First-principles data

## calcium lanthanum platinum oxide (CaLa₂PtO₆) (space group No. 14), (010) surface, top layer O, then O and La
r2SCAN results
empty surface states below conduction bottom: 1.76 eV
tensile surface stress averaged over directions: 0.3 N/m

## K2FeP2O7 (space group P-421m), (101) surface, ending in half a plane of O over K, half a plane of O and PO
r²SCAN+U results
empty surface states below conduction bottom: 0.33 eV
tensile surface stress averaged over directions: 0.3 N/m

## AgMo₃O₁₄P₂ (space group No. 11), (101̄) surface, top layer Ag (out of AgMo), then 2 O, Mo, O, O, O, O, Mo (out of AgMo) and P
r²SCAN+U results
empty surface states below conduction bottom: 0.31 eV
tensile surface stress averaged over directions: -0.2 N/m

## perovskite TiYO₃ (space group No. 62), (001) surface, top layer 2 O, then O
r2SCAN results
empty surface states below conduction bottom: 0.11 eV
tensile surface stress averaged over directions: 2.8 N/m

## Fe₄O₉P₂ (space group No. 14), (100) surface, top layer Fe, then O, O, FeO₂, FeO₂P, P, O and FeO
r²SCAN+U results
empty surface states below conduction bottom: 0.50 eV
tensile surface stress averaged over directions: 0.3 N/m

## strontium aluminum nitride (Sr₃Al₂N₄) (space group No. 52), (010) surface, top layer a half layer of SrAl, then N
r2SCAN results
empty surface states below conduction bottom: 1.77 eV
tensile surface stress averaged over directions: 0.9 N/m

## MnSr₂TeO₆ (space group No. 87), (101) surface, top layer a half layer of Mn, then O
r²SCAN+U results
empty surface states below conduction bottom: 0.55 eV
tensile surface stress averaged over directions: -0.5 N/m

## chalcopyrite GaAgTe₂, (001) surface, top layer a half layer of Te, then AgGa
r²SCAN+rVV10 results
empty surface states below conduction bottom: 0.14 eV
tensile surface stress averaged over directions: 0.7 N/m

## MnNiO₂F₂ (space group No. 13), (110) surface, top layer F, then O
r²SCAN+U results
empty surface states below conduction bottom: 0.27 eV
tensile surface stress averaged over directions: -0.1 N/m

## Th2S3-type Ti₂O₃ (space group No. 62), (101) surface, top layer O, then O and Ti
r²SCAN+U results
empty surface states below conduction bottom: 0.12 eV
tensile surface stress averaged over directions: 1.7 N/m

## yttrium aluminum sulfide (YAlS₃) (space group No. 62), (010) surface, top layer a half layer of Al, then S
r2SCAN results
empty surface states below conduction bottom: 0.12 eV
tensile surface stress averaged over directions: -0.4 N/m

## sulvanite NbCu₃S₄ (space group No. 215), (110) surface, top layer a half layer of Cu₂S₂, then CuNbS₂
r2SCAN results
empty surface states below conduction bottom: 0.20 eV
tensile surface stress averaged over directions: 0.1 N/m

## BaB2O4 (space group R-3c), (0001) surface, ending in Ba over B3O6
r2SCAN results
empty surface states below conduction bottom: 0.20 eV
tensile surface stress averaged over directions: -1.7 N/m

## silver bismuth oxide (Ag₅BiO₄) (space group No. 14), (101̄) surface, top layer a half layer of Ag, then O, O, Ag₂Bi, Ag₂O₄, Ag₂Bi, O, O and 4 Ag
r2SCAN results
empty surface states below conduction bottom: 0.48 eV
tensile surface stress averaged over directions: 1.3 N/m

## Rb2SiAs2 (space group Ibam), (130) surface, ending in Rb over As and As
r²SCAN+rVV10 results
empty surface states below conduction bottom: 0.17 eV
tensile surface stress averaged over directions: 0.2 N/m

## delafossite CuGaO2 (space group R-3m), (01-15) surface, ending in half a plane of Cu over O
r2SCAN results
empty surface states below conduction bottom: 0.24 eV
tensile surface stress averaged over directions: 1.3 N/m